formula & symmetry & system & theory & work function [eV] \\
\hline
MgMo2Si2 & P4/mbm & (001) surface, ending in half a plane of MgSi2 over 2 Mo & r²SCAN & 4.3 \\
calcium titanium oxide Ca$_4$Ti$_4$O$_{11}$ & P1, No. 1 & (100) face, outermost layer O, subsurface O and O & r²SCAN & 2.6 \\
Er-Al compound ErAl$_2$ & Fd-3m, No. 227 & (111) face, outermost layer half a layer of Er, subsurface Al & r²SCAN & 3.6 \\
Y-Au-In compound Y$_2$AuIn & P4/mmm, No. 123 & (001) face, outermost layer Y, subsurface Au & r²SCAN & 3.3 \\
Ta3Mo5 & Immm & (011) surface, ending in half a plane of Ta over Mo, Mo, Ta, Mo and Ta & r²SCAN & 4.2 \\
La-Au-Sn compound LaAuSn & P6$_3$mc, No. 186 & (10-10) face, outermost layer AuSn, subsurface 2 La & r²SCAN & 4.1 \\
indium bismuth antimonide In$_2$BiSb & I-42d, No. 122 & (101) face, outermost layer half a layer of In, subsurface Bi & r2SCAN+rVV10 & 4.2 \\
Sr-In compound Sr$_3$In$_{11}$ & Immm, No. 71 & (123) face, outermost layer In, subsurface In and 2 In & r²SCAN & 3.8 \\
silver cobalt telluride AgCoTe$_4$ & C2/m, No. 12 & (001) face, outermost layer Ag, subsurface Te & r2SCAN+rVV10 & 3.7 \\
Sr-La-Rh compound SrLaRh$_4$ & F-43m, No. 216 & (110) face, outermost layer 2 Rh, subsurface SrLaRh$_2$ & r²SCAN & 3.6 \\
silver platinum gallium oxide AgPtGaO$_4$ & Imma, No. 74 & (101) face, outermost layer Ga, subsurface Ag & r²SCAN & 5.4 \\
(10-10)-oriented Co$_6$Si$_2$B surface & P-62m, No. 189 & outermost layer Co, subsurface Si & r²SCAN & 4.8 \\